DFT results

Task: estimate the PBEsol result for PbNb₅Ti₂Zr₂ (P4/mmm).
Answer: volume 18.8 Å³/atom

Task: estimate the r2SCAN result for AlLu₃CaSiO₉ (P2₁/c).
Answer: volume 12.9 Å³/atom

Q: What does r2SCAN give for Na₂GeS₃ (Aea2)?
A: The volume is 23.4 Å³/atom.

Task: estimate the r2SCAN+rVV10 result for AlCdMgBiTe₂ (R3m).
Answer: volume 31.0 Å³/atom

Q: What does r2SCAN+rVV10 give for La2AsTe (R-3m)?
A: The volume is 31.6 Å³/atom.

Q: What does r2SCAN+rVV10 give for tungsten sulfide selenide (WSeS) (P6̄m2)?
A: The volume is 19.4 Å³/atom.

Task: estimate the r2SCAN result for ZnIr₂Ti₃O (Fd3̄m).
Answer: volume 13.4 Å³/atom

Task: estimate the r2SCAN result for NbTi₂CN₂ (R3̄m).
Answer: volume 10.1 Å³/atom